First-principles data

crystal; space group; system; functional; remark; result
ScAl3; Pm-3m, no. 221; L12 structure, in shear on (001) along [110], other stresses relaxed; DFT (PBEsol); "not checked against measurements; in r2SCAN an instability sets in before the peak"; engineering shear strain γm corresponding to the stress maximum 28 %
ZnF2 (110); -; ligand transfer F* + BBr3 → Br* + BFBr2, which hands Br to a top Zn atom (originally bonded to 5 F), 1.65 nm² cell; RPBE//r2SCAN+rVV10; not checked against measurements; "ΔE_ads before reaction (negative if bound) -0.18 eV; ΔE_rxn (separated reactants → adsorbed products, before desorption) -0.14 eV; reaction energy ΔE = E(separated products) − E(separated reactants), lowest-energy surface structure found -0.82 eV"
o-HfO2; Pca2_1, no. 29; Sc_Hf defect, net spin 1 μB at charge 0 and 0 μB at charge -1; DD-r2SCAN; "the same atoms are lower as another defect; from an extrapolated curve; such barriers missed their lab check, and real ones can be far lower"; "classical barrier for hole capture at charge state -1 (configuration-coordinate diagram) 0.00 eV; Marcus barrier for valence-band hole capture by the -1 charge state 0.00 eV"
bare (0001) β-Si3N4; -; "O atom (bonded to C; O-C 1.14 Å; one of 3 alike) of intact adsorbed Mo(CO)6, coverage 0.67 per nm²"; HSE06 ΔSCF on r2SCAN+rVV10 geometries; "its lab check passed, but had no case like this; the surface is metastable, as it has a lower form; at best metastable, as a reacted form is lower"; BE(O 1s) relative to E_vac of the surface prior to adsorption (single-line experimental calibration) 538.93 eV